monoclinic ZrO2 (P21/c), Cu migration by the interstitial mechanism, path: the lowest for long-range travel within one plane, charge +1 by DFT-PBEsol (remark: not checked against measurements) → barrier height for migration 1.73 eV, migration volume ΔV_m = ∂E_m/∂P 6.6 Å3, strain derivative of the migration barrier for biaxial strain in the (001) plane (tensile positive) -100 meV/%, dE_m/dε (uniaxial stress ∥ [100], tensile ε > 0) -26 meV/%
diffusion of the Mo self-interstitial in bulk C11b MoSi2 by RPBE (remark: not checked against measurements) → migration energy (E_m) 1.26 eV
pentatitanium trisilicide (Ti5Si3) (P6_3/mcm, No. 193), native silicon interstitial by DFT-PBEsol (remark: the same calculation in r2SCAN missed its lab check on diffusion in compounds) → c-axis migration barrier 2.50 eV, c-axis diffusion activation energy Q, E_f + E_m, stoichiometric composition at 300 °C 3.95 eV
B1 magnesium oxide, Al_i diffusion, path: the lowest for long-range travel, charge +3 by DFT-PBEsol (remark: not checked against measurements) → barrier height for migration 1.11 eV, migration volume ΔV_m = ∂E_m/∂P 0.1 Å3, strain derivative of the migration barrier for biaxial strain in the (001) plane (tensile positive) -1 meV/%, minimum strain derivative of the migration barrier over orientations, uniaxial stress along [110] (tensile strain positive) -10 meV/%, max. dE_m/dε over orientations (uniaxial stress ∥ [110], tensile ε > 0) 9 meV/%
Mo3Al (Pm-3n, No. 223), native molybdenum interstitial by DFT-r2SCAN (remark: this method missed its lab check on diffusion in compounds) → barrier height for migration 0.35 eV, activation energy for diffusion (formation + migration), stoichiometric crystal at 300 °C 8.03 eV
zinc-blende InP (F-43m), B migration by the vacancy mechanism, path: the lowest for long-range travel, on In's site, paired with a vacancy of In, charge -3 by DFT-HSE06 → barrier height for migration 2.87 eV
Al vacancy on Al-terminated L12 Al3Sc(210), bulk-truncated surface, most stable termination by RPBE (remark: the same calculation in r2SCAN missed its lab check on pure metals' adatoms; its lowest form is 2 × Al vacancy plus Al adatom; a lower path may exist; a lower form of the defect may exist; uses lower magnetic states in which it wasn't relaxed; this ideal face wouldn't be stable in equilibrium) → migration energy E_m for motion across [001] 1.34 eV, saddle-point energy for hopping across [001], referenced to the unreconstructed defect 1.34 eV
diffusion of the pair of substitutional Ge and a vacancy on Si sites along the Σ5 (310)[001] symmetric tilt grain boundary in diamond-cubic Si, charge 0 by DFT-HSE06 (remark: not checked against measurements; not relaxed in its magnetic state) → ΔE_m ([001]) 2.69 eV, lowest activation energy for migration along the boundary minus that in the bulk 1.97 eV, migration barrier in the easiest direction minus the bulk's, plus the segregation energy 0.15 eV
TiC (Fm-3m), Cu migration by the vacancy mechanism, on Ti's site, paired with a vacancy of Ti by optB86b-vdW on r²SCAN geometries (remark: not checked against measurements; a lower path may be missing; activation energies built on it missed their lab check) → migration barrier E_m (∥ [111]) 4.06 eV, upper bound on the barrier to 3D long-range migration, E_m 4.06 eV, E_saddle,max (solute hops) − E_min (solute–vacancy pair) 2.42 eV
single Ru adatom on the Al-terminated surface of the Os2Al3-type Ru2Al3(101) slab, bulk-truncated surface, most stable termination by RPBE (remark: the same calculation in r2SCAN missed its lab check on pure metals' adatoms; its lowest form is Ru on Al's site plus Al adatom; may include the magnetism of the slab's underside; uses lower magnetic states in which it wasn't relaxed; this ideal face wouldn't be stable in equilibrium) → migration energy E_m for motion along [010] 0.96 eV, activation energy for diffusion along [010] (formation + migration), stoichiometric crystal at 300 °C 2.17 eV, transition-state energy relative to the unreconstructed defect for migration along [010] 0.85 eV, migration energy E_m for motion across [010] 1.77 eV, diffusion activation energy Q = E_f + E_m across [010], stoichiometric crystal at 300 °C 2.98 eV, saddle-point energy for hopping across [010], referenced to the unreconstructed defect 1.66 eV
diffusion of the Rh vacancy along the Σ5 (310)[001] symmetric tilt grain boundary in CsCl-type RhAl by DFT-r2SCAN (remark: not checked against measurements) → ΔE_m ([001]) 1.91 eV, ΔE_m ([1-30]) 4.00 eV, lowest activation energy for migration along the boundary minus that in the bulk -1.72 eV, migration barrier in the easiest direction minus the bulk's, plus the segregation energy -1.98 eV
Nb4N3 (I4/mmm, No. 139), vacancy-mediated migration of cobalt, substitutional on the Nb site, paired with V_Nb by HSE06 on r²SCAN geometries (remark: not checked against measurements; a lower path may be missing; a hybrid on so coarse a k-mesh is unreliable in a metal; activation energies built on it missed their lab check) → E_m in the (001) plane 3.83 eV
vacant Ca site on the Ca-terminated (100) facet of Al2Ca in the C15 structure, bulk-truncated surface, most stable termination by DFT-r2SCAN (remark: this method missed its lab check on pure metals' adatoms; this ideal face wouldn't be stable in equilibrium) → migration energy along the slower of two perpendicular surface directions 1.55 eV, E_m (faster of two perpendicular surface axes) 1.49 eV
fcc silver, vacancy-mediated nickel diffusion on the silver sublattice, path: the lowest for long-range travel by RPBE → barrier height for migration 0.83 eV
TiSi2 (Fddd), Co migration by the vacancy mechanism, on Ti's site, paired with a vacancy of Ti, axes a < b < c by DFT-r2SCAN (remark: not checked against measurements; a structure wasn't relaxed in its final electronic state; an upper bound; activation energies built on it missed their lab check) → migration barrier E_m (∥ [011]) 4.22 eV, upper bound on the barrier to 3D long-range migration, E_m 4.23 eV, E_saddle,max (solute hops) − E_min (solute–vacancy pair) 2.46 eV
zirconium nitride (ZrN) (Fm-3m, No. 225), vacancy-mediated migration of silicon, substitutional on the N site, paired with V_N by PBEsol on r²SCAN geometries (remark: not checked against measurements; activation energies built on it missed their lab check) → 3D migration barrier 3.46 eV, E_saddle,max (solute hops) − E_min (solute–vacancy pair) 3.37 eV